Simulation summary

crystal  symmetry  system  functional  result  experiment
RhPtO₄  I4₁md, tetragonal  -  r2SCAN  density 9.43 g/cm³; energy above competing phases 11 meV/atom; cohesive energy 4.53 eV/atom; states at Fermi level 0.37 per eV per atom  -
AlBe₃Ni₂  P6/mmm, hexagonal  -  r2SCAN  net magnetic moment 0.00 μB per atom  -
NaK₃S₂  P-4m2, tetragonal  -  G0W0 from r²SCAN  least direct gap by G0W0 from r2SCAN 4.37 eV; excess of the least direct gap over the band gap by G0W0 from r2SCAN 0.11 eV  -
Cu₃TlS₂  C2/m, monoclinic  -  r²SCAN+rVV10  volume 17.5 Å³ per atom  -
CuCsTeSe₂  C2/c, monoclinic  -  r²SCAN+rVV10  volume 30.7 Å³ per atom  -
AlLiK₂F₆  P6₃mc, hexagonal  -  r²SCAN0  computed band gap 11.63 eV  -
Ca2Mn2Ni15  R-3m  -  r2SCAN  volume 12.7 Å³ per atom  -
Cr₂Mn₆O₉  R-3, rhombohedral  double counting: following, kelvin: 600  PBEsol+DMFT at 600 K  magnetic ions' share of the states at the poorer edge of the gap by DMFT, taken as 0 if there is no gap or a wide band sets it 40 %; mean lasting moment of the Mn atoms by DMFT 4.8 μB  -
TiCrF₅  C2/c, monoclinic  -  r²SCAN+U+rVV10  volume 13.4 Å³ per atom  -
MnNiSb₂O₈  Imm2, orthorhombic  -  r²SCAN+U  density 6.25 g/cm³  -
ReIr  Pmma  no spin  r2SCAN  density 21.98 g/cm³; cohesive energy 7.65 eV/atom; states at Fermi level 0.45 per eV per atom  -
V2BO4  Imm2  -  PBE  volume 8.3 Å³ per atom  -
Ni₄Zr₄Si₇  I4/mmm, tetragonal  -  r2SCAN  density 6.20 g/cm³; energy above competing phases 33 meV/atom; cohesive energy 5.73 eV/atom; states at Fermi level 0.43 per eV per atom  -
Co₂YB₂  I4/mmm, tetragonal  -  PBE  bulk modulus 144 GPa  -
sodium peroxide (Na₂O₂)  P-62m, hexagonal  -  r²SCANh  formation energy -1.19 eV per atom  formation enthalpy -505 kJ/mol (298 K)
CrOF  P21/c  -  r²SCAN+U  density 4.57 g/cm³  -